Within B3LYP-D4/C-PCM with no outer waters, [Cu(H₂P₂O₇)(H₂O)₂]⁻ in aqueous solution (distorted T-shaped, singlet, ligand bound by 1 phosphoryl O, protonated at phosphoryl O ×2; ligand, in any protonation state: pyrophosphate) is found to have a bond length from Cu to the ligand's phosphoryl O of 1.916 Å, a shortest bond length from Cu to water of 1.980 Å and a longest bond length from Cu to water of 2.311 Å.